DFT results

HSE06 ΔSCF on r²SCAN+rVV10 geometries predicts that a surface Al atom (bonded to 5 O; 2.4 Å below the adsorbate-free surface's top heavy atom) beside intact adsorbed acetic acid on pristine am-Al₂O₃ surface (surface coverage 0.90 nm⁻²) (remark: one small patch, and a learned potential made the glass; its calibration, in a metal, may not carry over; at best metastable, as a reacted form is lower) has a core-level Al 2p3/2 binding energy (from the vacuum level of the adsorbate-free surface, calibrated to one measured line) of 80.14 eV.

HSE06 ΔSCF on r²SCAN+rVV10 geometries gives a surface Al atom (bonded to H and 3 N; 0.1 Å below the adsorbate-free surface's top heavy atom) beside intact adsorbed SiH3(NMe2) on bare AlN(10-10) (coverage 1.08 per nm²) (remark: its lab check passed, but had no case like this; its calibration, in a metal, may not carry over; at best metastable, as a reacted form is lower) a core-level Al 2p3/2 binding energy (from the vacuum level of the adsorbate-free surface, calibrated to one measured line) of 77.29 eV.